First-principles data

Formula	Symmetry	Case	Functional	Remark	Result	experimental value
BaTe (barium telluride)	P63/mmc	-	HSE	-	calculated bandgap 2.1 eV	-
Mo2Ni6Sb2O17	R32	-	r²SCAN+U+rVV10	-	enthalpy of formation -1.5 eV per atom	-
OsCr2Sr2TlO12	C2/c	-	r²SCAN	the magnetic order is undecided	maximum on-site magnetic moment 0.32 Bohr magnetons; magnetization 0.04 T; energy by which FM order is favored over the best competing order 0.0 meV per magnetic atom	-
Nb2AlLiSe4Cl3	R3	-	optB86b-vdW	-	atomic volume 24 Å3/atom	-
Na2ThMoO6	Pna21	-	r²SCAN	-	calculated density 5.12 g cm⁻³; formation energy ΔE_cp relative to the most competing phases 141 meV/atom; cohesive energy per atom 5.75 eV per atom	-
Al3BC	P63mc	-	r²SCAN	-	enthalpy of formation -0.2 eV per atom	-
AcBiO2Te	I4mm	-	G0W0 from r²SCAN (with r²SCAN's spin-orbit coupling added)	-	calculated lowest direct G₀W₀ quasiparticle gap including SOC 1.22 eV; calculated offset of the smallest direct gap above the band gap in G0W0 with SOC 0.21 eV	-
ordered GeTe0.2S1.8(110)	P-4	-	r²SCAN	-	surface formation energy 0.5 J m-2	-
SnRu2Sc3Cs	P4/nmm	-	r²SCAN	-	total magnetic moment per atom 0.0 μ_B/atom	-
Ruddlesden-Popper Ba2SnO4	I4/mmm	interstitial Cl	the study of a defect (r²SCAN, against HSE06's band edges, with one trapped carrier's self-interaction removed)	-	defect formation enthalpy at mid-gap E_F under the growth conditions most favourable to the defect 4.32 eV	-
Pt3K2S4	Fmmm	-	r²SCAN	-	calculated bandgap 1.4 eV	-
Sn2(BF4)F3	Pnma	-	r²SCAN	-	enthalpy of formation -2.7 eV per atom	-
NiLu2Si6(110)	C2/m	no spin	r²SCAN	-	surface formation energy 1.6 J m-2	-
Ru2LaSrO6	Pmn21	neutral V_O defect	r²SCAN	-	change in total supercell magnetisation on introducing a vacancy 0.00 Bohr magnetons	-
NiCr2O7 (nickel dichromate)	Pa-3	-	r²SCAN+U	-	bulk modulus B_0 39 GPa	-
tetragonal STO	I4/mcm	-	r²SCAN+U	-	calculated density 5.10 g cm⁻³; formation energy ΔE_cp relative to the most competing phases -47 meV/atom	SrTiO3 (Pm-3m): density = 5.13 g/cm³ (specific gravity)
ordered Mg0.2Zn0.8MoGa2	I4/m	-	r²SCAN	-	total magnetic moment per atom 0.0 μ_B/atom	-
NbBiCa2O6	R3	-	HSE	-	calculated bandgap 4.1 eV	-
Tl4TiO4	I-4	(310) surface	r²SCAN+rVV10	-	surface formation energy 0.3 J m-2	-
CoMnSc	Cmcm	-	r²SCAN	-	calculated density 5.80 g cm⁻³; formation energy ΔE_cp relative to the most competing phases 19 meV/atom; cohesive energy per atom 4.21 eV per atom; N(E_F) 0.62 per eV per atom	-
Bi6Ba4O19	I23	-	HSE	-	calculated minimum direct energy gap 0.98 eV	-
CuHfSb2(312)	I-42d	-	r²SCAN+rVV10	perhaps lowered by a distortion	surface formation energy 0.1 J m-2	-
SrPt2Si2	P4/nmm	-	r²SCAN	-	enthalpy of formation -1.0 eV per atom	-
Mo7V(210)	P4/mmm	-	r²SCAN	-	surface formation energy 3.4 J m-2	-